MgSc2Zr in P4/mmm | PBEsol | E_f: -0.05 eV atom⁻¹